## V2WIn (space group P4/mmm)
PBEsol+DMFT results
largest lasting moment of a d shell in the paramagnet: 0.349 μB
largest instantaneous moment of a d shell: 1.904 μB
mass enhancement of the quasiparticles: 1.359

## orthorhombic ordered Ge$_{0.5}$Si$_{0.5}$O$_2$ (space group Cmmm), (001) in-plane biaxial strain of -2%
GAM results
energy relative to the unstrained cell: 8.669 meV/atom
mean in-plane stress, positive in tension: -7.498 GPa